DFT results

When Zr2CoNiGe2 (P21/c, No. 14) (superlattice with 2/2 periodicity) is calculated with HSE06, the DOS within ~0.4 eV of E_F is 0.390 states/eV per atom. We ran r²SCAN on Ti2Pd3Pt3 (R-3m, No. 166) (superlattice with 1/1 periodicity) (remark: doubtful: the average over energy may be far from the value at the Fermi level itself, and can even change the other way) and found that its DOS within ~0.4 eV of E_F is 0.626 states/eV per atom. When LiCoIrSi (R-3m, No. 166) (superlattice with 2/2 periodicity) is calculated with LDA (VWN), the DOS within ~0.4 eV of E_F is 0.571 states/eV per atom. When Sc2AsS (R-3m, No. 166) is calculated with MS2, the DOS within ~0.4 eV of E_F is 0.368 states/eV per atom. When Ta3Rh (Pm-3n, No. 223) is calculated with HSE06, the DOS within ~0.4 eV of E_F is 0.409 states/eV per atom. When YNiCuCd (R3m, No. 160) is calculated with TASK, the DOS within ~0.4 eV of E_F is 0.532 states/eV per atom. When Pt4CoNi (P4/nmm, No. 129) is calculated with OFR2, the DOS within ~0.4 eV of E_F is 1.077 states/eV per atom, the spin polarisation of the electronic states near the Fermi level is -36.17 % and the max. atomic spin moment m_s is 2.031 μB. When HfTi6In (P-6m2, No. 187) is calculated with mBEEF, the DOS within ~0.4 eV of E_F is 1.145 states/eV per atom. We ran vdW-DF-cx on Zn3Ir3Co2 (Pmmm, No. 47) (superlattice with 1/1 periodicity) and found that its DOS within ~0.4 eV of E_F is 1.237 states/eV per atom, its spin polarisation of the electronic states near the Fermi level is -37.83 % and its max. atomic spin moment m_s is 1.330 μB. When CoRuCuAl2 (Pmn21, No. 31) (superlattice with 2/2 periodicity) is calculated with r2SCAN+rVV10, the DOS within ~0.4 eV of E_F is 0.582 states/eV per atom, the spin polarisation of the electronic states near the Fermi level is -37.78 % and the max. atomic spin moment m_s is 1.400 μB. We ran MS-PBEl on CoSnPb (P4/mbm) (1 + 1 superlattice) and found that its DOS within ~0.4 eV of E_F is 0.688 states/eV per atom. We ran vdW-DF-C09 on MnCu (Pmmm, No. 47) (superlattice with 1/1 periodicity) and found that its DOS within ~0.4 eV of E_F is 1.005 states/eV per atom, its spin polarisation of the electronic states near the Fermi level is 0.15 % and its max. atomic spin moment m_s is 2.523 μB. When Fe2RuRhPt2 (P4mm, No. 99) (superlattice with 1/1 periodicity) is calculated with r²SCAN (remark: not the ground state), the DOS within ~0.4 eV of E_F is 0.898 states/eV per atom, the spin polarisation of the electronic states near the Fermi level is -1.61 % and the max. atomic spin moment m_s is 3.304 μB. When TaTiIr10 (Pmmm, No. 47) (superlattice with 1/1 periodicity) is calculated with r²SCAN, the DOS within ~0.4 eV of E_F is 0.715 states/eV per atom. We ran PBEsol on Co6NiPt (P4/mmm, No. 123) (superlattice with 1/1 periodicity) and found that its DOS within ~0.4 eV of E_F is 1.132 states/eV per atom, its spin polarisation of the electronic states near the Fermi level is -61.87 %, its G_H is 117.4 GPa, its Young's modulus (Voigt–Reuss–Hill average) is 302.8 GPa, its c11 is 434.4 GPa and its c12 is 106.3 GPa. When RuBi (Pnma, No. 62) is calculated with BLYP, the DOS within ~0.4 eV of E_F is 0.929 states/eV per atom. When SrMg2Au (Cmcm, No. 63) is calculated with r²SCAN, the DOS within ~0.4 eV of E_F is 0.510 states/eV per atom. We ran PBEsol on AlSe (Fm-3m) and found that its DOS within ~0.4 eV of E_F is 0.418 states/eV per atom. We ran TM on YZrCo2Al (Imm2, No. 44) and found that its DOS within ~0.4 eV of E_F is 0.966 states/eV per atom. We ran r²SCAN on CuAl5 (P4/mmm) and found that its DOS within ~0.4 eV of E_F is 0.345 states/eV per atom. We ran rSCAN on Cd4Ag (I4/m, No. 87) and found that its DOS within ~0.4 eV of E_F is 0.328 states/eV per atom. We ran PBEsol on IrRh2Ga3 (P4/mmm, No. 123) and found that its DOS within ~0.4 eV of E_F is 0.419 states/eV per atom, its G_H is 68.79 GPa, its Young's modulus (Voigt–Reuss–Hill average) is 187.1 GPa, its c11 is 304.3 GPa, its c12 is 181.2 GPa and its c13 is 184.2 GPa. When MnCrB4 (P6/mmm) (2 + 2 superlattice) is calculated with HSE06, the DOS within ~0.4 eV of E_F is 0.151 states/eV per atom, the spin polarisation of the electronic states near the Fermi level is 24.56 % and the max. atomic spin moment m_s is 2.976 μB. When HfZrSe2Te2 (P-3m1, No. 164) (superlattice with 2/2 periodicity) is calculated with LDA, the DOS within ~0.4 eV of E_F is 0.265 states/eV per atom. We ran LDA on InCu5 (P-3m1) and found that its DOS within ~0.4 eV of E_F is 0.306 states/eV per atom. When WRu3Al2 (Cmmm, No. 65) is calculated with vdW-DF, the DOS within ~0.4 eV of E_F is 0.285 states/eV per atom. We ran PBEsol on Hf2Sc2IrNi2Zn (R3m) (4 + 4 superlattice) and found that its DOS within ~0.4 eV of E_F is 0.715 states/eV per atom. When CeAgOS (P4/nmm, No. 129) is calculated with r²SCAN, the DOS within ~0.4 eV of E_F is 0.773 states/eV per atom, the spin polarisation of the electronic states near the Fermi level is 88.38 % and the max. atomic spin moment m_s is 0.883 μB. We ran PBEsol on CeAuSbBi (Pmm2, No. 25) and found that its DOS within ~0.4 eV of E_F is 2.014 states/eV per atom, its spin polarisation of the electronic states near the Fermi level is 49.17 % and its max. atomic spin moment m_s is 0.546 μB. We ran PBEsol on Cr3Sn (Pm-3n, No. 223) and found that its DOS within ~0.4 eV of E_F is 0.958 states/eV per atom and its maximum phonon frequency at Γ (simulation cell) is 299.8 1/cm. When ScCu2Ag2Sn (P-4m2, No. 115) (superlattice with 2/2 periodicity) is calculated with PBEsol, the DOS within ~0.4 eV of E_F is 0.494 states/eV per atom. When Sc3BiSeS (Pmmn, No. 59) (superlattice with 2/2 periodicity) is calculated with r²SCAN, the DOS within ~0.4 eV of E_F is 0.524 states/eV per atom.